DFT results

| crystal | method | remark | log10 of an upper bound on the high-pressure rate constant in s⁻¹ (200 °C) | log10 of an upper bound on the high-pressure rate constant in s⁻¹ (300 °C) | log10 of an upper bound on the high-pressure rate constant in s⁻¹ (400 °C) |
|---|---|---|---|---|---|
| gas-phase reaction RhCp(CO)(N2) → RhCp(N2) + CO | a collision-limit estimate on r²SCAN-D4//PBE0-D3(BJ) | not checked against measurements | -7.4 | -2.8 | 0.4 |
| gas-phase reaction S(OEt)2 → S(OEt) + OEt | a collision-limit estimate on r²SCAN-D4//PBE0-D3(BJ) | not checked against measurements | -6.5 | -1.8 | 1.5 |
| gas-phase reaction WO(OEt)4 → WO(OEt)3 + OEt | a collision-limit estimate on CCSD(T)//PBE0-D3(BJ) | not checked against measurements | -20.6 | -13.3 | -8.2 |
| gas-phase reaction [ZnEtCl]2 → 2 ZnEtCl | a collision-limit estimate on ωB97M(2)//PBE0-D3(BJ) | not checked against measurements | 10.6 | 12.0 | 12.9 |